DFT results

Compound; Space group; Case; Theory; Remark; Result
NbW2Al5; P4/mmm; -; PBEsol; without LO-TO splitting; highest optical phonon frequency at Γ 351 cm^-1
trigonal InAl5P2As4; P3m1; +2% uniaxial strain parallel to [1-100]; PBEsol; -; me* 0.34 m0
orthorhombic CuCoRu2Nb4; Amm2; -; PET-OMat-S (machine-learned potential); -; volume per atom 15.5 A^3/atom
orthorhombic V3Ta3N10; Amm2; -; PBEsol; -; me* 0.48 m0
RhCo2Cu2Al; Imm2; -; HSE06; -; magnetic moment per atom 0.78 μB/atom
Zr2VAu; P4/mmm; -; HSE06; -; "density of states N(E) averaged over approximately EF ± 0.2 eV 0.733 states/eV per atom; ⟨vF⟩ 5.459 10⁵ m/s"
tetragonal SnCd2La5; I4/mcm; under biaxial strain of -3.6% in the (001) plane; r²SCAN; -; "density of states N(E) averaged over approximately EF ± 0.4 eV 1.311 states/eV per atom; strain energy 15.66 meV/atom; average in-plane normal stress (+ tensile, − compressive) -1.328 GPa"
monoclinic HgMgSe2; C2/m; -; PET-OMat-S (machine-learned potential); -; volume per atom 22.9 A^3/atom